Calculated properties

Formula & Symmetry & Method & L* (CIELAB colour) & a* coordinate in CIELAB color space & CIELAB b* & CIELAB chroma C* \\
\hline
tetragonal Y$_5$Cu$_4$Al & P4/mmm, tetragonal & r2SCAN meta-GGA & 74 & 0.00 & 6 & 6 \\
orthorhombic LaAg$_5$Al$_7$ & Imm2, orthorhombic & r2SCAN meta-GGA & 84 & 1 & -1 & 2 \\
Ce2Mo2C3 & C2/m & r2SCAN meta-GGA & 74 & -1 & 1 & 2 \\
orthorhombic Ba$_3$Zn$_8$In$_3$ & Immm, orthorhombic & r2SCAN meta-GGA & 86 & 0.00 & 1 & 1 \\
NdRh₃Si₂ & P6/mmm & r2SCAN meta-GGA & 83 & -5 & 19 & 19 \\
cubic LaAu$_4$Sb & F$\bar{4}$3m, cubic & r2SCAN meta-GGA & 81 & -3 & -2 & 4 \\
tetragonal BaAg$_2$BiP & P4/nmm, tetragonal & r²SCAN+rVV10 & 67 & -2 & -9 & 9 \\
hexagonal Ti$_6$MnP$_2$ & P$\bar{6}$2m, hexagonal & r2SCAN meta-GGA & 79 & 2 & 6 & 6 \\